r²SCAN+rVV10 gives tBuOH adsorbed on Ru(0001), with a full layer of H in fcc hollows (coverage 0.99 per nm², intact) a net atoms-in-molecules (Bader) charge on the adsorbate of 0.00 e and a ΔΦ of -0.57 eV.
rev-vdW-DF2 predicts that B atom adsorbed on the Al/Co-terminated (110) surface of CoAl has a net QTAIM charge on the adsorbate of -0.57 e, a ΔWF on adsorption, 0.91 nm² per adsorbate of 0.04 eV and a harmonic ν$_{max}$ of the adsorbate of 603 1/cm.
rev-vdW-DF2 predicts that HCO(ads) on RuAl(100) with Al termination has a net QTAIM charge on the adsorbate of -2.30 e, a ΔWF on adsorption, 1.07 nm² per adsorbate of 0.35 eV and a harmonic ν$_{max}$ of the adsorbate of 2943 1/cm.
rev-vdW-DF2 gives Mo((CH3)3CN)2(N(CH3)2)2(NH2) adsorbed on Mo/N-terminated β-Mo2N(001) a net QTAIM charge on the adsorbate of -1.47 e, a ΔWF on adsorption, 1.62 nm² per adsorbate of -0.84 eV and a harmonic ν$_{max}$ of the adsorbate of 3435 1/cm.
rev-vdW-DF2 gives SiI/C49-TiSi$_2$(021) (Si-terminated, a < c < b) a net QTAIM charge on the adsorbate of -0.28 e, a ΔWF on adsorption, 1.36 nm² per adsorbate of 0.01 eV and a harmonic ν$_{max}$ of the adsorbate of 370 1/cm.
rev-vdW-DF2 predicts that CH$_3$N* on Al/Ir-terminated IrAl(110) has a net QTAIM charge on the adsorbate of -0.91 e, a ΔWF on adsorption, 1.02 nm² per adsorbate of -0.38 eV and a harmonic ν$_{max}$ of the adsorbate of 2976 1/cm.
r²SCAN+rVV10 gives W(CO)$_6$ adsorbed on the bare (110) facet of Mo (coverage 0.89 per nm², intact) (remark: partly dissociated, with a bond stretched by over 18%) a net atoms-in-molecules (Bader) charge on the adsorbate of -3.18 e and a ΔΦ of 0.29 eV.
r²SCAN+rVV10 predicts that hydroxylated α-Al$_2$O$_3$(0001) (15.3 bridging OH per nm²) with adsorbed WCl$_6$ (coverage 0.73 per nm², intact) (remark: the gap nearly closes, so it's sensitive to the cell and method) has a net atoms-in-molecules (Bader) charge on the adsorbate of -0.08 e and a shift in the local vacuum level above the surface upon adsorption of 0.33 eV.
rev-vdW-DF2 predicts that SiH$_2$Br(ads) on the mixed Mo–Si termination of tetragonal MoSi$_2$(110) (remark: some starts fell apart, so it may be short-lived) has a net QTAIM charge on the adsorbate of -0.38 e, a ΔWF on adsorption, 1.25 nm² per adsorbate of 0.30 eV and a harmonic ν$_{max}$ of the adsorbate of 2080 1/cm.
r²SCAN+rVV10 gives vinyltrimethylsilane adsorbed on α-cristobalite SiO2(101) with 4.9 single silanols per nm² (coverage 0.61 per nm², intact) a net atoms-in-molecules (Bader) charge on the adsorbate of 0.05 e and a shift in the local vacuum level above the surface upon adsorption of -0.21 eV.
r²SCAN+rVV10 predicts that H$_2$S adsorbed on H-terminated Si(100)-(2×1) with one H per dimer atom (coverage 0.85 per nm², intact) has a net atoms-in-molecules (Bader) charge on the adsorbate of 0.00 e and a shift in the local vacuum level above the surface upon adsorption of -0.06 eV.
r²SCAN+rVV10 gives SiMe3Cl adsorbed on 4H-SiC(0001), with one H on each top Si atom (coverage 1.02 per nm², intact) a net atoms-in-molecules (Bader) charge on the adsorbate of -0.01 e and a shift in the local vacuum level above the surface upon adsorption of -0.33 eV.
rev-vdW-DF2 predicts that SiCl2N(C(CH3)(NCH3))(CH3) adsorbed on Sc/Si-terminated ScSi(010) (axes c < a < b) has a net QTAIM charge on the adsorbate of -1.11 e, a ΔWF on adsorption, 1.16 nm² per adsorbate of 0.23 eV and a harmonic ν$_{max}$ of the adsorbate of 3062 1/cm.
r²SCAN+rVV10 predicts that SiF$_2$/anatase-TiO$_2$(101), clean surface (coverage 0.86 per nm², intact) (remark: the gap nearly closes, so it's sensitive to the cell and method) has a net atoms-in-molecules (Bader) charge on the adsorbate of 1.62 e and a shift in the local vacuum level above the surface upon adsorption of -0.30 eV.
rev-vdW-DF2 predicts that Rh(acac)(cod) adsorbed on Rh(111) precovered with 2.5 CH3 per nm² (1.57 nm² cell, acac: acetylacetonate, cod: 1,5-cyclooctadiene) (remark: the layer rearranges into a higher form than its reference, and a lower one may exist; the search may have missed a lower arrangement of the layer) has a net QTAIM charge on the adsorbate of -0.37 e, a Δφ on adsorption of -0.39 eV and a harmonic ν$_{max}$ of the adsorbate of 3024 1/cm.
rev-vdW-DF2 gives WF/W(110) a net QTAIM charge on the adsorbate of -0.14 e, a ΔWF on adsorption, 1.14 nm² per adsorbate of 0.42 eV and a harmonic ν$_{max}$ of the adsorbate of 616 1/cm.